Simulation summary

crystal; system; functional; remark; valence band maximum of the slab's upper half relative to vacuum [eV]; conduction band minimum of the slab's upper half relative to vacuum [eV]
amorphous Al2O3 with 9.9 S-for-O substitutions per nm² on its originally clean surface; 1.11 nm² slab cell; r2SCAN+rVV10; "a rebuilt layer, which a real surface needn't reach; one patch of a glass that a learned potential made; the slab may be too thin"; -6.97; -4.67